compound  symmetry  functional  result
GeSe  Imm2  r2SCAN+rVV10  4s-projected electron count per Ge site in the occupied bands 1.8; occupied Ge 4s band center relative to the valence band maximum -6.96 eV; 4p-projected electron count per Ge site in the occupied bands 2.0; 4p-projected electron count per Se site in the occupied bands 4.3; occupied Se 4p band center relative to the valence band maximum -3.17 eV
Y6MgIn5  Cmmm  DFT (r2SCAN)  4d-projected electron count per Y site in the occupied bands 2.2; occupied Y 4d band centre relative to E_F -1.84 eV; 5s-projected electron count per In site in the occupied bands 1.2; occupied In 5s band centre relative to E_F -5.90 eV; 5p-projected electron count per In site in the occupied bands 2.3; occupied In 5p band centre relative to E_F -2.12 eV
La8YIn2  Immm  DFT (r2SCAN)  5d-projected electron count per La site in the occupied bands 2.3; occupied La 5d band centre relative to E_F -1.04 eV; 4f-projected electron count per La site in the occupied bands 0.1; occupied La 4f band centre relative to E_F -0.69 eV; 4d-projected electron count per Y site in the occupied bands 1.8; occupied Y 4d band centre relative to E_F -0.77 eV
CrNi5Zn4  P4/mmm  DFT (r2SCAN)  3d-projected electron count per Cr site in the occupied bands 5.1; occupied Cr 3d band centre relative to E_F -2.14 eV; 3d-projected electron count per Ni site in the occupied bands 9.0; occupied Ni 3d band centre relative to E_F -1.80 eV; 3d-projected electron count per Zn site in the occupied bands 10; occupied Zn 3d band centre relative to E_F -7.43 eV
Na2NpPuCl8  P2/m  r2SCAN+U  3p-projected electron count per Cl site in the occupied bands 5.5; occupied Cl 3p band center relative to the valence band maximum -3.11 eV
LaSbS  P4/nmm  r2SCAN+rVV10  5d-projected electron count per La site in the occupied bands 1.9; 4f-projected electron count per La site in the occupied bands 0.2; occupied La 4f band centre relative to E_F -2.12 eV; 5s-projected electron count per Sb site in the occupied bands 1.6; occupied Sb 5s band centre relative to E_F -9.16 eV; 5p-projected electron count per Sb site in the occupied bands 3.3
Fe2Ni  Pnma  DFT (r2SCAN)  3d-projected electron count per Fe site in the occupied bands 6.7; occupied Fe 3d band centre relative to E_F -2.89 eV; 3d-projected electron count per Ni site in the occupied bands 8.8; occupied Ni 3d band centre relative to E_F -2.37 eV
YbHgO2  R-3m  DFT (r2SCAN)  5d-projected electron count per Yb site in the occupied bands 1.3; occupied Yb 5d band centre relative to E_F -4.31 eV; 4f-projected electron count per Yb site in the occupied bands 13.2; occupied Yb 4f band centre relative to E_F -1.70 eV; 5d-projected electron count per Hg site in the occupied bands 9.9; occupied Hg 5d band centre relative to E_F -7.19 eV